Formula & Space group & Theory & Density of states at the Fermi level with spin-orbit coupling [per eV per atom] \\
\hline
AmTiSi3O9 & P-6c2, No. 188 & r²SCAN+U & 0.46 \\
Nb3VTe8 & R-3m & r²SCAN+rVV10 & 0.33 \\
SrCaBi6 & P4/mmm & r²SCAN+rVV10 & 0.46 \\
MgIrAgIn & F-43m, No. 216 & r²SCAN & 0.40 \\